We ran r2SCAN+rVV10 on a Pbcn Hf0.5Zr0.5O2 (111) slab in vacuum (2 cation layers) (Miller indices referred to a 4.9 × 5.7 × 5.2 Å cell, alternating Hf and Zr planes, clean surface) (remark: not checked against measurements; it may have no barrier to the lower form; only metastable) and found that its mean cation–O bond length for 2-coordinate O on the higher-vacuum-level side is 1.99 Å, its average Bader charge of O bonded to 2 cations at the surface with the higher vacuum level is -1.27 e, its mean cation–O bond length for 3-coordinate O on the higher-vacuum-level side is 2.13 Å and its average Bader charge of O bonded to 3 cations at the surface with the higher vacuum level is -1.34 e.
When a Zn atom (bonded to 3 O; to 4 O without the defect; 2.09 Å from the defect) at an O vacancy (charge +2; the missing O was bonded to 4 Zn; nearest metals Zn at 2.0 Å, Zn at 2.1 Å, Zn at 2.3 Å, Zn at 2.5 Å and Zn at 3.5 Å) in a-In-Zn-O (cation ratio In:Zn = 1:2) is calculated with LAK on r2SCAN geometries (remark: such values missed their lab check; a learned potential made the glass; includes a lasting rearrangement of the glass), the ⁶⁷Zn quadrupolar coupling constant C_Q is 53.4 MHz.